DFT results

A single magnesium impurity atom in GaZr4N3 in P6_3/mmc was studied in r2SCAN, where its Mg solution energy E_sol equals 0.28 eV, its dissolution energy of magnesium at saturation equals 0.28 eV and its misfit volume of Mg equals -3.1 Å^3. A single magnesium impurity atom in Co2AlSi2 in P-3m1 was studied in r2SCAN, where its Mg solution energy E_sol equals 1.01 eV, its dissolution energy of magnesium at saturation equals 1.21 eV and its misfit volume of Mg equals 3.1 Å^3.